- Co₃RuSi₄ (cobalt ruthenium silicide) [No. 146]: LDA density of states within about 0.2 eV of the Fermi level 0.699 states/eV per atom, spin polarisation near the Fermi level -15.77 %, largest spin moment on one atom 0.133 μB
- Ti-Ta-Ag-Cu compound TiTaAgCu₂ [No. 107]: GGA-PBEsol density of states within about 0.2 eV of the Fermi level 0.965 states/eV per atom
- TiMoSe4, sheet: LDA density of states within about 0.2 eV of the Fermi level 0.578 states/eV per atom
- GdYGe₂ (gadolinium yttrium germanide) [No. 38], +1% (100) biaxial strain: GGA-PBEsol density of states within about 0.2 eV of the Fermi level 0.565 states/eV per atom, mean Fermi velocity 4.024 10⁵ m/s, spin polarisation near the Fermi level -12.85 %, largest spin moment on one atom 6.997 μB, energy relative to the unstrained cell 2.381 meV/atom, mean in-plane stress, positive in tension 1.726 GPa
- TiMoSi₄ (titanium molybdenum silicide) [No. 38], +3% (001) biaxial strain: revTPSS density of states within about 0.2 eV of the Fermi level 0.694 states/eV per atom
- Na₂CdGe (sodium cadmium germanide) [No. 216], in the unit cell of Na₂CdPb: GGA-PBE density of states within about 0.2 eV of the Fermi level 0.211 states/eV per atom, mean Fermi velocity 5.790 10⁵ m/s, elastic constant C11 18.87 GPa, elastic constant C12 8.62 GPa, elastic constant C44 -13.88 GPa
- hcp Y [P63/mmc], +1.5% uniaxial strain along [11-20], other dimensions held: GGA-PBEsol density of states within about 0.2 eV of the Fermi level 1.937 states/eV per atom, mean Fermi velocity 2.624 10⁵ m/s, energy relative to the unstrained cell 1.268 meV/atom, uniaxial stress, positive in tension 1.094 GPa
- MoSiC₂ [No. 160]: r²SCAN density of states within about 0.2 eV of the Fermi level 0.365 states/eV per atom, mean Fermi velocity 3.177 10⁵ m/s
- Hg₄SeSTe₂ [No. 123]: r²SCAN density of states within about 0.2 eV of the Fermi level 0.514 states/eV per atom
- Ta2Nb2CN3 [Cm], -1.5% uniaxial strain along [100]: GGA-PBE density of states within about 0.2 eV of the Fermi level 0.336 states/eV per atom, energy relative to the unstrained cell 2.505 meV/atom, uniaxial stress, positive in tension -4.679 GPa
- NiSBr, two-dimensional structure: GGA-PBE density of states within about 0.2 eV of the Fermi level 0.632 states/eV per atom
- Ir-Pt-Ni-Al compound IrPtNiAl₃ [No. 99]: r²SCAN density of states within about 0.2 eV of the Fermi level 0.293 states/eV per atom
- WPt [P4/mmm], -4.5% uniaxial strain along [110]: revPBE+SOC density of states within about 0.2 eV of the Fermi level 0.683 states/eV per atom, mean Fermi velocity 4.471 10⁵ m/s
- HfSeTe, two-dimensional structure, in the unit cell of MoSeTe: GGA-PBE density of states within about 0.2 eV of the Fermi level 0.307 states/eV per atom
- Hf3Ir [P63/mmc], at 5 GPa: optB88-vdW density of states within about 0.2 eV of the Fermi level 1.085 states/eV per atom
- LiB (lithium boride) [No. 194], strained +6.75% in shear between [0001] and [11̄00]: RPBE density of states within about 0.2 eV of the Fermi level 0.150 states/eV per atom, mean Fermi velocity 5.645 10⁵ m/s, energy relative to the unstrained cell 1.334 meV/atom, shear stress 0.569 GPa
- Heusler MnFe₂Al: GGA-PBEsol (remark: not the ground state; doubtful) density of states within about 0.2 eV of the Fermi level 0.444 states/eV per atom, spin polarisation near the Fermi level 82.08 %
- TiN [P63/mmc]: GGA-PBE density of states within about 0.2 eV of the Fermi level 0.565 states/eV per atom
- RhCuAl3 [P-3m1]: GGA-PBEsol density of states within about 0.2 eV of the Fermi level 0.265 states/eV per atom
- ZrVN2 [P-3m1], -4.5% biaxial strain in the (0001) plane, other dimensions held: LDA density of states within about 0.2 eV of the Fermi level 0.574 states/eV per atom, mean Fermi velocity 3.733 10⁵ m/s
- PtPdGe₂ (platinum palladium germanide) [No. 11]: GGA-PBEsol density of states within about 0.2 eV of the Fermi level 0.259 states/eV per atom
- C15 ScAl₂: GGA-PBE density of states within about 0.2 eV of the Fermi level 0.617 states/eV per atom
- α-Ta, strained +3.38% in shear between [110] and [001]: AM05 density of states within about 0.2 eV of the Fermi level 1.300 states/eV per atom, mean Fermi velocity 6.105 10⁵ m/s, energy relative to the unstrained cell 5.162 meV/atom, shear stress 2.819 GPa
- Co3Cu3Al2 [R-3m], on the lattice of Ru3Cu3Al2: GGA-PBE density of states within about 0.2 eV of the Fermi level 0.930 states/eV per atom, spin polarisation near the Fermi level -63.25 %, largest spin moment on one atom 1.929 μB
- InAgF₂Cl₂ [No. 99], under 3 GPa pressure: r²SCAN density of states within about 0.2 eV of the Fermi level 0.191 states/eV per atom
- fluorite-type CrH₂, in the unit cell of VH₂: GGA-PBE (remark: doubtful) density of states within about 0.2 eV of the Fermi level 0.638 states/eV per atom, mean Fermi velocity 2.868 10⁵ m/s, largest spin moment on one atom 1.139 μB, elastic constant C11 -118.9 GPa, elastic constant C12 -242.2 GPa, elastic constant C44 72.30 GPa
- rock-salt HfN [Fm-3m], -2.4% biaxial strain in the (001) plane, other dimensions held: GGA-PBE density of states within about 0.2 eV of the Fermi level 0.293 states/eV per atom, mean Fermi velocity 11.03 10⁵ m/s, energy relative to the unstrained cell 32.32 meV/atom, mean in-plane stress, positive in tension -19.70 GPa
- HfNbCSi [No. 160]: GGA-PBEsol density of states within about 0.2 eV of the Fermi level 0.698 states/eV per atom, mean Fermi velocity 3.433 10⁵ m/s
- Ga-Al compound GaAl [No. 166], strained +4.5% in shear between [11̄00] and [0001]: r²SCAN density of states within about 0.2 eV of the Fermi level 0.377 states/eV per atom, mean Fermi velocity 15.01 10⁵ m/s, energy relative to the unstrained cell -0.408 meV/atom, shear stress 0.244 GPa
- Ti3IrSi4 [Pm]: GGA-PBE density of states within about 0.2 eV of the Fermi level 0.552 states/eV per atom
- Pd-Fe-Co compound PdFeCo [No. 107]: GGA-PBE density of states within about 0.2 eV of the Fermi level 0.895 states/eV per atom, mean Fermi velocity 2.571 10⁵ m/s, spin polarisation near the Fermi level -71.66 %, largest spin moment on one atom 2.877 μB, Drude plasma energy (mean over directions) 5.261 eV, Drude plasma energy (in the basal plane) 5.234 eV
- WN (tungsten nitride) [No. 186], +1.2% (101̄0) biaxial strain: GGA-PBEsol density of states within about 0.2 eV of the Fermi level 0.658 states/eV per atom, mean Fermi velocity 4.045 10⁵ m/s, energy relative to the unstrained cell 4.780 meV/atom, mean in-plane stress, positive in tension 5.606 GPa